Computed values

Calculations on the Ba₂Pd₃PtTl₂In₂ (112̄) surface (space group No. 6) with RPBE yield an adsorption energy of whole CO2 in RPBE of -0.49 eV.

Calculations on Ba3Sr4Ge13 (space group P21/m) with GGA-PBEsol yield a density of 5.46 g/cm³, an energy above competing phases of 33 meV/atom and a states at Fermi level of 0.28 per eV per atom.